Simulation summary

Q: What does r2SCAN ΔSCF give for an O atom (neighbours Zn at 1.86 Å (which has 4 O), In at 2.11 Å (5 O), In at 2.17 Å (3 O); 2.92 Å from the defect) at an O vacancy holding one H (charge -1; as H on metal; the missing O was bonded to 2 In, 1 Ga and 1 Zn; nearest metals Zn at 2.1 Å, Ga at 2.2 Å, In at 2.6 Å, Ga at 3.2 Å and In at 3.2 Å) in a-InGaZnO₄ at a low density of 4.75 g/cm³ (remark: not checked against measurements; a learned potential made the glass; it may ionize in a larger cell; metals trap two of the electrons, and in HSE06 such forms are almost never as stable as charge +1; includes a lasting rearrangement of the glass; without the cell's charged background, about 0.2 eV higher per unit of positive charge)?
A: The O 1s core-level shift (CLS) from the mean O binding energy in the pristine film is -1.39 eV.

Q: What does LAK ΔSCF on r2SCAN geometries give for an O atom (neighbours Zn at 2.03 Å (which has 4 O), Zn at 2.06 Å (4 O), Zn at 2.11 Å (5 O), In at 2.38 Å (6 O)) in amorphous In-Zn mixed oxide with a molar In-to-Zn ratio of 1:2 (defect-free, quenched sample 1) (remark: not checked against measurements; a learned potential made the glass)?
A: The O 1s core-level shift (CLS) from the mean O binding energy in the pristine film is 0.11 eV.

Q: What does r2SCAN ΔSCF give for a chlorine–oxygen defect pair (Cl_O–Oᵢ) in monoclinic ZrO₂ (charge -1, on the O site with 3 Zr at 2.05 to 2.16 Å, atom: O with 3 Zr at 2.12 to 2.19 Å, 4 O at 2.39 to 2.65 Å and 1 Cl at 2.64 Å, part of the defect) (remark: such values missed their lab check)?
A: The O 1s core-level shift with respect to the site-averaged pristine bulk value is -1.11 eV, the initial-state component of the O 1s XPS chemical shift, referenced to the mean of all oxygen sites in the defect-free crystal is -0.88 eV and the final-state contribution to the O 1s core-level shift relative to the average over O sites in the perfect crystal is -0.23 eV.

Q: What does HSE06 ΔSCF on r2SCAN+rVV10 geometries give for an O atom (in a molecule with no bond to the surface; bonded to C; accepting 2 H bonds from O) of intact adsorbed MeCHO on α-cristobalite SiO2(101) with 4.9 single silanols per nm² (coverage 0.61 per nm²) (remark: not checked against measurements; at best metastable, as a reacted form is lower; less sure, as electrons probably drifted into a level that the hole pulls down)?
A: The core-level O 1s binding-energy shift (relative to O bonded to C in gaseous MeCHO) is 0.46 eV.

Q: What does r2SCAN ΔSCF give for an O atom (neighbours In at 2.07 Å (which has 5 O), In at 2.07 Å (5 O), In at 2.12 Å (5 O); 2.74 Å from the defect) at an O vacancy (charge +2; the missing O was bonded to 1 In, 1 Ga and 1 Zn; nearest metals Zn at 2.4 Å, Ga at 2.7 Å, In at 2.8 Å, Zn at 3.2 Å and Zn at 3.3 Å) in a-InGaZnO (In:Ga:Zn = 5:1:6) (remark: not checked against measurements; a learned potential made the glass; without the cell's charged background, about 0.2 eV higher per unit of positive charge)?
A: The O 1s core-level shift (CLS) from the mean O binding energy in the pristine film is -0.10 eV.

Q: What does PBEsol ΔSCF on r2SCAN geometries give for an O atom (bonded to 1 B at 1.49 Å, 3 Hf at 2.17 to 2.27 Å and 1 Zr at 2.65 Å; bonded to the added B; 2.6 Å into the orthorhombic Hf0.5Zr0.5O2 from the electrode's outer plane that the polarization points towards) at interstitial B (1.6 Å into the orthorhombic Hf0.5Zr0.5O2 from the electrode's outer plane that the polarization points towards) in a stack of TiN(111)/orthorhombic Hf₀.₅Zr₀.₅O₂/TiN(111) stack with 5.6 additional O atoms per nm² (remark: atoms' shifts narrowly missed their lab check; one small model of the interface; the oxide has a head-to-head domain wall; includes a wider rearrangement of the stack; atoms move off their sites; a final state screened by an electron from the metal, up to 1 eV under the poorly screened one)?
A: The ΔEB(O 1s) relative to the same atom in the defect-free system is 0.59 eV, the O 1s chemical shift due to initial-state effects, relative to the same atom in the defect-free system is 0.28 eV and the O 1s chemical shift due to final-state effects, relative to the same atom in the defect-free system is 0.31 eV.

Task: estimate the HSE06 ΔSCF on r2SCAN geometries result for an O atom (neighbours In at 2.07 Å (which has 4 O), In at 2.11 Å (5 O), In at 2.17 Å (6 O); 2.59 Å from the defect) at an O vacancy holding one H (charge +1; as H on metal; the missing O was bonded to 3 In; nearest metals In at 1.9 Å, In at 2.3 Å, In at 2.4 Å, In at 3.4 Å and In at 4.0 Å) in glassy In₂O₃ (remark: not checked against measurements; a learned potential made the glass; without the cell's charged background, about 0.2 eV higher per unit of positive charge).
Answer: O 1s core-level shift (CLS) from the mean O binding energy in the pristine film -0.05 eV

Q: What does PBEsol ΔSCF on HSE06 geometries give for an O atom (bonded to 2 Si at 1.60 to 1.61 Å with an angle of 138°; 6.4 Å into the amorphous SiO2 from the interface) in a stack of amorphous SiO2 on rutile SnO2(101) (remark: atoms' shifts narrowly missed their lab check; one small model of the interface; includes this model's interface dipole)?
A: The core-level O 1s binding-energy shift (relative to the mean line inside the rutile SnO2) is 1.09 eV, the initial-state part of the O 1s shift (relative to the mean line inside the rutile SnO2) is -0.68 eV and the final-state (screening) part of the O 1s shift (relative to the mean line inside the rutile SnO2) is 1.77 eV.

Q: What does r2SCAN ΔSCF give for a silicon-for-yttrium substitution in bixbyite Y₂O₃ (charge -1, on the Y site with 6 O at 2.25 to 2.33 Å, atom: O with 1 Si at 1.70 Å and 3 Y at 2.40 to 2.47 Å, 1.7 Å from the defect) (remark: such values missed their lab check)?
A: The O 1s core-level shift relative to the perfect crystal is 0.72 eV, the O 1s BE shift due to initial-state effects, relative to the perfect lattice is 0.56 eV and the final-state contribution to the O 1s core-level shift relative to the perfect crystal is 0.16 eV.

Q: What does r2SCAN ΔSCF give for an O atom (of a hydroxyl; neighbours Ga at 1.85 Å (which has 4 O), In at 2.11 Å (5 O); H at 1.020 Å; 1.02 Å from the defect) at interstitial H (charge +1; as a hydroxyl; nearest metals In at 2.4 Å, Ga at 2.5 Å, Ga at 2.6 Å, Ga at 2.8 Å and Ga at 3.0 Å) in a-InGaZnO (In:Ga:Zn = 1:4:1) (remark: a learned potential made the glass; without the cell's charged background, about 0.2 eV higher per unit of positive charge)?
A: The O 1s core-level shift (CLS) from the mean O binding energy in the pristine film is 1.17 eV.

Task: estimate the r2SCAN ΔSCF result for an O atom (bonded to 4 Zr at 2.20 to 2.23 Å; 4.4 Å into the monoclinic ZrO2(010) from the electrode's outer plane) in a stack of TiN(001)/m-ZrO₂(010)/TiN(001) stack with 5.5 extra O atoms per nm² (remark: atoms' shifts narrowly missed their lab check; one small model of the interface; the shift's zero is unsure by a few tenths of an eV).
Answer: oxygen 1s binding energy minus its average over the monoclinic ZrO₂(010) region 3 to 5.5 Å away from the metal 0.06 eV

Task: estimate the PBEsol ΔSCF on HSE06 geometries result for an O atom (bonded to 1 H at 0.98 Å and 2 Al at 1.82 to 1.91 Å; bonded to the added H; 1.8 Å into the amorphous Al2O3 from the interface) at an O vacancy with added 2 H (charge +4; 1.6 Å into the amorphous Al2O3 from the interface) in a stack of all-amorphous Al₂O₃-on-InGaZn₄O₇ stack (remark: atoms' shifts narrowly missed their lab check; one small model of the interface; includes a wider rearrangement of the stack; atoms move off their sites; the passivant doesn't stay bonded at the defect).
Answer: ΔEB(O 1s) relative to the same atom in the defect-free system 3.95 eV, O 1s chemical shift due to initial-state effects, relative to the same atom in the defect-free system 3.73 eV and O 1s chemical shift due to final-state effects, relative to the same atom in the defect-free system 0.22 eV

Task: estimate the r2SCAN ΔSCF on HSE06 geometries result for an O atom (bonded to 3 Zn at 1.95 to 2.13 Å and 1 In at 2.18 Å; 5.5 Å into the amorphous InGaZn4O7 from the interface) in a stack of amorphous HfO2 on amorphous InGaZn4O7 (remark: atoms' shifts narrowly missed their lab check; one small model of the interface).
Answer: oxygen 1s binding energy minus its average over the interior of the amorphous InGaZn₄O₇ layer 0.05 eV

Task: estimate the HSE06 ΔSCF result for an O atom (bonded to 2 Si at 1.62 to 1.67 Å with an angle of 119°; 1.4 Å from the defect's centre; 1.3 Å into the Si from the interface) at a regular Si-Si bond with added H and NH2 (charge 0; 0.4 Å into the Si from the interface) in a stack of model 2 of the SiO₂/Si(001) interface (remark: atoms' shifts narrowly missed their lab check; one small model of the interface).
Answer: ΔEB(O 1s) relative to the same atom in the defect-free system -0.19 eV

Task: estimate the HSE06 ΔSCF on r2SCAN geometries result for B on Si's site next to P on Si's site in Si2N2O [Cmc21] (charge 0, atom: O with 1 P at 1.48 Å, 1.5 Å from the defect) (remark: such values missed their lab check).
Answer: O 1s core-level shift relative to the perfect crystal -1.55 eV

Task: estimate the r2SCAN ΔSCF result for C on O's site in alpha-Al2O3 [R-3c] (charge +2, atom: O with 1 C at 1.60 Å and 3 Al at 1.91 to 1.98 Å, 1.6 Å from the defect) (remark: such values missed their lab check).
Answer: O 1s core-level shift relative to the perfect crystal 2.17 eV, O 1s BE shift due to initial-state effects, relative to the perfect lattice 2.73 eV and final-state contribution to the O 1s core-level shift relative to the perfect crystal -0.56 eV

Task: estimate the HSE06 ΔSCF result for an O atom (bonded to 1 Si at 1.61 Å and 1 Al at 1.74 Å with an angle of 132°; 5.3 Å from the defect's centre; 0.5 Å into the amorphous Al2O3 from the interface) at an O vacancy (charge 0; 0.6 Å into the amorphous Al2O3 from the interface) in a stack of all-amorphous Al₂O₃-on-SiO₂ stack (remark: atoms' shifts narrowly missed their lab check; one small model of the interface).
Answer: ΔEB(O 1s) relative to the same atom in the defect-free system -0.01 eV

Task: estimate the HSE06 ΔSCF on r2SCAN geometries result for an oxygen–vacancy defect pair (O_N–V_Al) in 2H-AlN (charge -2, atom: O with 3 Al at 1.81 to 1.82 Å, part of the defect) (remark: such values missed their lab check).
Answer: O 1s core-level binding energy shift relative to substitutional O on the N site in charge state +1 -2.52 eV

Q: What does HSE06 ΔSCF give for an O atom (bonded to 1 Ga at 1.89 Å, 2 Zn at 2.05 to 2.06 Å and 1 In at 2.29 Å; 2.5 Å from the defect's centre; 5.7 Å into the amorphous InGaZnO4 from the interface) at an O vacancy (charge 0; 6.4 Å into the amorphous InGaZnO4 from the interface) in a stack of all-amorphous Al₂O₃-on-InGaZnO₄ stack (remark: atoms' shifts narrowly missed their lab check; one small model of the interface)?
A: The ΔEB(O 1s) relative to the same atom in the defect-free system is 0.22 eV.

Q: What does HSE06 ΔSCF on r2SCAN+rVV10 geometries give for an O atom (bonded to H and C, and to Mg of the surface; donating an H bond to O) of intact adsorbed MeOH on pristine MgO (100) facet (coverage 0.71 per nm²) (remark: not checked against measurements)?
A: The O 1s XPS chemical shift referenced to gaseous methanol (O bonded to H and C) is -1.66 eV.

Q: What does r2SCAN ΔSCF on r2SCAN+rVV10 geometries give for an O atom (bonded to 2 H, and to Mo of the surface) of intact adsorbed H2O on 0.5 ML O(3-fold hollow)/Mo(110)-(2×1) (coverage 0.89 per nm²) (remark: not checked against measurements)?
A: The ΔBE(O 1s) vs. O bonded to 2 H in gas-phase H₂O, after adding the work function Φ of the adsorbate-free surface is -0.86 eV, the oxygen 1s chemical shift (initial-state part, relative to oxygen bonded to 2 H in H₂O vapour, after adding the work function of the surface without adsorbates) is 2.68 eV and the final-state (FS) term of the O 1s CLS (ref. O bound to 2 H in H₂O gas, adsorbate-free surface WF added) is -3.54 eV.

Q: What does PBEsol ΔSCF on HSE06 geometries give for an O atom (bonded to 3 Si at 1.82 to 1.83 Å; 5.0 Å from the defect's centre; 3.3 Å into the amorphous SiO2 from the interface) at an O vacancy (charge +2; 0.5 Å into the monoclinic HfO2 from the interface) in a stack of monoclinic HfO₂(001) slab supported on non-crystalline SiO₂ (remark: atoms' shifts narrowly missed their lab check; one small model of the interface; atoms move off their sites; not converged with the cell's size)?
A: The ΔEB(O 1s) relative to the same atom in the defect-free system is 2.41 eV and the O 1s chemical shift due to initial-state effects, relative to the same atom in the defect-free system is 3.00 eV.

Task: estimate the r2SCAN ΔSCF on r2SCAN+rVV10 geometries result for an O atom (in C5H8O2; bonded to C, and to Si of the surface; accepting an H bond from O) of reacted acetylacetone (enol) (inserted into a surface Ge-Si bond) on Si0.5Ge0.5(100), with OH on each dimer's Si and H on its Ge, on alternate sides of the row (coverage 0.82 per nm²) (remark: not checked against measurements; one random arrangement of the alloy; other products may be lower).
Answer: ΔBE(O 1s) relative to gas-phase acacH (O bonded to C) -0.93 eV, initial-state part of the O 1s shift (relative to O bonded to C in gaseous Hacac) 0.91 eV and final-state (screening) part of the O 1s shift (relative to O bonded to C in gaseous Hacac) -1.84 eV

Q: What does PBEsol ΔSCF on HSE06 geometries give for an O atom (bonded to 2 Hf at 1.95 to 1.96 Å with an angle of 132°; 1.3 Å into the amorphous HfO2 from the interface) in a stack of HfO₂ on indium-terminated (001) InAs (remark: atoms' shifts narrowly missed their lab check; one small model of the interface)?
A: The oxygen 1s binding energy minus its average over the interior of the amorphous HfO₂ layer is -0.57 eV, the O 1s BE shift due to initial-state effects, relative to the average BE inside the a-HfO₂ layer is -0.36 eV and the O 1s final-state shift vs. the mean BE inside the a-HfO₂ layer is -0.21 eV.

Q: What does r2SCAN ΔSCF on r2SCAN+rVV10 geometries give for an O atom (in ClMoO2; bonded to Mo; accepting an H bond from O; one of 2 alike) of the adsorbed product of the step O-H* + MoO2Cl2 → O-MoO2Cl* + HCl on O-terminated TiN(111) (1 ML of O on the sites of the next N layer, with H on one third of the O atoms) (coverage 1.08 per nm²) (remark: not checked against measurements; an idealized termination; the product may have lower forms)?
A: The O 1s binding energy shift relative to O bonded to Mo in gas-phase MoO₂Cl₂ (work function of the adsorbate-free surface added) is -4.50 eV, the O 1s initial-state shift vs. Mo-bound O in MoO₂Cl₂(g), adsorbate-free surface work function added is -1.48 eV and the screening term in ΔEB(O 1s) relative to Mo-bound O in MoO₂Cl₂(g), with the adsorbate-free work function φ added to the Fermi-referenced EB is -3.02 eV.

Q: What does PBEsol ΔSCF on r2SCAN geometries give for a titanium-for-gallium substitution in beta-Ga₂O₃ [C2/m, No. 12] (charge +1, on the Ga site with 6 O at 1.94 to 2.08 Å, atom: O with 2 Ga at 1.87 to 2.03 Å and 1 Ti at 1.88 Å, 1.9 Å from the defect) (remark: such values missed their lab check)?
A: The ΔEB(O 1s) relative to the same site in the perfect lattice is 0.64 eV and the O 1s core-level shift with respect to the site-averaged pristine bulk value is 0.42 eV.

Q: What does PBEsol ΔSCF on HSE06 geometries give for an O atom (bonded to 2 Si at 1.63 Å with an angle of 135°; 2.9 Å into the amorphous SiO2 from the Si/SiO2 interface at the channel's upper face) in a stack of ZrO₂/SiO₂ on a (001)-oriented silicon substrate (remark: atoms' shifts narrowly missed their lab check; one small model of the interface)?
A: The O 1s binding energy shift with respect to the average peak position within the amorphous SiO₂ on the upper surface of the channel is 0.03 eV, the initial-state part of ΔEB(O 1s) w.r.t. the mean EB of interior sites in the amorphous SiO₂ atop the channel is -0.03 eV and the final-state shift ΔE_final(O 1s) from the mean line inside the a-SiO₂ on the upper channel surface is 0.06 eV.